[DFT (PBEsol)] ScIn3 (Fm-3m): density of electronic states g(E) within roughly 0.2 eV on either side of the Fermi level = 0.779 states/eV per atom, ⟨v_F⟩ = 6.070 10⁵ m/s
[HSE06 hybrid DFT] A15 niobium-three-tin, -1% axial strain in the [111] direction: density of electronic states g(E) within roughly 0.2 eV on either side of the Fermi level = 1.110 states/eV per atom, elastic strain energy = -2.882 meV per atom, uniaxial stress σ (positive in tension) = 1.379 GPa
[OFR2] Hf-Zr-Co-Zn compound HfZrCo₂Zn (Imm2, no. 44), +2.25% axial strain in the [010] direction: density of electronic states g(E) within roughly 0.2 eV on either side of the Fermi level = 0.903 states/eV per atom, elastic strain energy = 4.475 meV per atom, uniaxial stress σ (positive in tension) = 4.191 GPa
[HSE06 hybrid DFT] Zr2PtPdGa2 (P-6m2): density of electronic states g(E) within roughly 0.2 eV on either side of the Fermi level = 0.441 states/eV per atom
[HSE06 hybrid DFT] W₂SiGe (Cmmm, no. 65), at the lattice parameters of Ti₂SiGe: density of electronic states g(E) within roughly 0.2 eV on either side of the Fermi level = 0.592 states/eV per atom, ⟨v_F⟩ = 6.913 10⁵ m/s
[DFT (PBEsol)] Au-Sn compound Au₂Sn (I4/mcm, no. 140) (remark: doubtful): density of electronic states g(E) within roughly 0.2 eV on either side of the Fermi level = 0.322 states/eV per atom
[r2SCAN meta-GGA] Ta-Cr compound Ta₃Cr₂ (I4/mmm, no. 139), at the lattice parameters of Ta₃Mo₂: density of electronic states g(E) within roughly 0.2 eV on either side of the Fermi level = 1.294 states/eV per atom
[r2SCAN meta-GGA] Y₃AuNiCuAl₃ (P-6, no. 174): density of electronic states g(E) within roughly 0.2 eV on either side of the Fermi level = 0.662 states/eV per atom
[optB88-vdW] La-Ag compound LaAg₂ (I4/mmm, no. 139): density of electronic states g(E) within roughly 0.2 eV on either side of the Fermi level = 0.669 states/eV per atom, ⟨v_F⟩ = 4.629 10⁵ m/s
[HSE06 hybrid DFT] Zr-Ga-Al compound ZrGaAl₂ (I4/mmm, no. 139): density of electronic states g(E) within roughly 0.2 eV on either side of the Fermi level = 0.244 states/eV per atom, ⟨v_F⟩ = 8.437 10⁵ m/s, shear modulus (VRH average) = 88.80 GPa, Young's modulus (Voigt–Reuss–Hill average) = 209.9 GPa, stiffness matrix element C11 = 200.4 GPa, stiffness matrix element C12 = 102.4 GPa
[PBEsol+SOC] Ti-Au-Ag compound Ti₂AuAg₃ (P4mm, no. 99), at the lattice parameters of Sc₂AuAg₃: density of electronic states g(E) within roughly 0.2 eV on either side of the Fermi level = 0.673 states/eV per atom, maximum spin magnetic moment on a single atom = 0.451 Bohr magnetons, maximum magnitude of the site-projected orbital moment = 0.030 Bohr magnetons
[revTPSS] Mg-Sc-Ir-Pt compound MgScIrPt (F-43m, no. 216) (remark: doubtful): density of electronic states g(E) within roughly 0.2 eV on either side of the Fermi level = 0.339 states/eV per atom
[r2SCAN meta-GGA] Ni-Cu compound Ni₅Cu (P4/mmm, no. 123): density of electronic states g(E) within roughly 0.2 eV on either side of the Fermi level = 1.125 states/eV per atom, spin polarization P close to the Fermi level = -75.18 %, maximum spin magnetic moment on a single atom = 0.814 Bohr magnetons
[HSE06 hybrid DFT] Ti-Zn-Al compound TiZnAl₂ (I4/mmm, no. 139): density of electronic states g(E) within roughly 0.2 eV on either side of the Fermi level = 0.602 states/eV per atom, ⟨v_F⟩ = 5.053 10⁵ m/s
[DFT (PBEsol)] Ti-Ni compound TiNi₂ (Fd-3m, no. 227), -1.6% axial strain in the [001] direction: density of electronic states g(E) within roughly 0.2 eV on either side of the Fermi level = 1.317 states/eV per atom, elastic strain energy = 2.115 meV per atom, uniaxial stress σ (positive in tension) = -3.515 GPa
[r²SCAN-L] copper scandium oxide (CuSc₂O) (R3m, no. 160): density of electronic states g(E) within roughly 0.2 eV on either side of the Fermi level = 0.734 states/eV per atom, ⟨v_F⟩ = 2.197 10⁵ m/s
[SCAN] Ru-Pt-Ni compound Ru₃Pt₂Ni (P4/mmm, no. 123), +1.5% (100) biaxial strain, out-of-plane dimension fixed: density of electronic states g(E) within roughly 0.2 eV on either side of the Fermi level = 1.198 states/eV per atom
[PBEsol+D3(BJ)+SOC] InAl₃N₂As₂ (P3m1, no. 156): density of electronic states g(E) within roughly 0.2 eV on either side of the Fermi level = 0.084 states/eV per atom
[LDA (VWN)] V6WMo (P4/mmm): density of electronic states g(E) within roughly 0.2 eV on either side of the Fermi level = 1.426 states/eV per atom
[r2SCAN meta-GGA] cubic Pt₃Al, -1.6% (110) biaxial strain: density of electronic states g(E) within roughly 0.2 eV on either side of the Fermi level = 0.628 states/eV per atom, ⟨v_F⟩ = 4.077 10⁵ m/s, elastic strain energy = 10.04 meV per atom, avg. in-plane stress (+ = tension) = -6.839 GPa
[DFT-LDA] La-Ag compound La₃Ag (P4/mmm, no. 123), at the lattice parameters of La₃Cu: density of electronic states g(E) within roughly 0.2 eV on either side of the Fermi level = 1.283 states/eV per atom, ⟨v_F⟩ = 3.431 10⁵ m/s
[GFN1-xTB (tight binding)] titanium(IV) selenide (P4₂/mnm, no. 136) (remark: doubtful: it relaxed to a cell whose proportions differ from the given one's by over 8%): density of electronic states g(E) within roughly 0.2 eV on either side of the Fermi level = 1.513 states/eV per atom
[HSE12s] Nb-W compound Nb₂W (I4/mmm, no. 139): density of electronic states g(E) within roughly 0.2 eV on either side of the Fermi level = 0.880 states/eV per atom, ⟨v_F⟩ = 5.888 10⁵ m/s
[DFT (PBEsol)] moly disilicide (Cmcm, no. 63): density of electronic states g(E) within roughly 0.2 eV on either side of the Fermi level = 0.388 states/eV per atom
[r2SCAN meta-GGA] zirconium palladium telluride (ZrPdTe₄) (P-3m1, no. 164): density of electronic states g(E) within roughly 0.2 eV on either side of the Fermi level = 0.280 states/eV per atom, orientationally averaged ρλ figure of merit = 55.36 10⁻¹⁶ Ω m², (ρλ)_ab = 50.78 10⁻¹⁶ Ω m², out-of-plane (c-axis) ρλ product = 67.55 10⁻¹⁶ Ω m²
[rev-vdW-DF2] FrAgCuPo₂ (I-4m2, no. 119): density of electronic states g(E) within roughly 0.2 eV on either side of the Fermi level = 0.445 states/eV per atom
[HSE06 hybrid DFT] La-Cd compound LaCd₂ (P6/mmm, no. 191): density of electronic states g(E) within roughly 0.2 eV on either side of the Fermi level = 0.526 states/eV per atom, ⟨v_F⟩ = 6.377 10⁵ m/s
[mBEEF] Nb-W-Mo compound Nb₄W₂Mo₃ (P-3m1, no. 164): density of electronic states g(E) within roughly 0.2 eV on either side of the Fermi level = 0.515 states/eV per atom
[SCAN] vanadium molybdenum carbide (VMoC) (P31m, no. 157): density of electronic states g(E) within roughly 0.2 eV on either side of the Fermi level = 0.557 states/eV per atom
[TPSS] SrRu2As2 (I4/mmm): density of electronic states g(E) within roughly 0.2 eV on either side of the Fermi level = 0.364 states/eV per atom
[AM05] Sc-Zn-Al compound Sc₂ZnAl (P4/mmm, no. 123), +3% (110) biaxial strain: density of electronic states g(E) within roughly 0.2 eV on either side of the Fermi level = 0.686 states/eV per atom, ⟨v_F⟩ = 3.391 10⁵ m/s
[AM05] tantalum niobium germanide (TaNbGe) (I4mm, no. 107), at the lattice parameters of TaNbSn: density of electronic states g(E) within roughly 0.2 eV on either side of the Fermi level = 0.551 states/eV per atom, ⟨v_F⟩ = 4.483 10⁵ m/s